Calculated properties

According to PBEsol on r2SCAN geometries, a recoil event initiated on the antimony sublattice of AlSb [F4̄3m] (struck atom bonded to 4 Al, 14.3 eV transferred, single event, 144 atoms per cell, 0 K, initial momentum along [0.32 -0.48 1], 26° off the direction to a bonded atom, Al lying 2.4 Å downrange at a lateral offset of 1.2 Å) (remark: not checked against measurements) has a trajectory's peak potential energy above that of the defect-free crystal of 9.65 eV.
At the r2SCAN molecular dynamics level, a recoil event initiated on the aluminum sublattice of AlAs [F4̄3m] (PKA bonded to 4 As, 144-atom supercell, T = 0 K, recoil about 3° off [100] and 53° from the direction to a bonded neighbor, impact parameter 1.8 Å with the As atom 4.3 Å ahead, single trajectory at a PKA energy of 24.8 eV) shows a PE at 3.39 fs, referenced to the perfect lattice of 0.97 eV, a PE at 5.13 fs, referenced to the perfect lattice of 2.03 eV, a PE at 7.81 fs, referenced to the perfect lattice of 3.81 eV, a PE at 10.6 fs, referenced to the perfect lattice of 5.08 eV, a PE at 16.37 fs, referenced to the perfect lattice of 5.06 eV and a PE at 24.07 fs, referenced to the perfect lattice of 5.51 eV.